RhAl (Pm$\bar{3}$m, no. 221), vacancy-mediated migration of Co, on the Rh sublattice, in a pair with one Rh vacancy by RPBE on r2SCAN geometries (remark: not checked against measurements; an upper bound; activation energies built on it missed their lab check) => activation energy for migration in three dimensions 3.21 eV, highest transition-state energy among the impurity hops, referenced to the ground-state impurity–vacancy complex 3.17 eV
diffusion of the pair of substitutional C and a vacancy on Si sites along the coincidence interface of tetragonal WSi2(110) with Ti-terminated TiN(111), matched at 4:9 surface cells, rotated by 0.2°, TiN strained by 1.2% and 0.4% by DFT (PBEsol) (remark: the same calculation in r2SCAN missed its lab check; an idealized interface) => barrier height for diffusive migration along [$\bar{1}$11] 2.13 eV, E$_m$ in the plane, perpendicular to [$\bar{1}$11] 2.13 eV, lowest-direction migration energy relative to bulk 0.20 eV, migration barrier in the easiest direction minus the bulk's, plus the segregation energy -1.01 eV